First-principles data

formula  space group  case  theory  remark  highest zone-center phonon [cm-1]
SnSi4C5  P3m1  -  r2SCAN meta-GGA  without LO-TO splitting  937
GaAl4N2P3  I-4m2  +1.6% biaxial strain in the (001) plane  PET-OMat-S (machine-learned potential)  without LO-TO splitting  561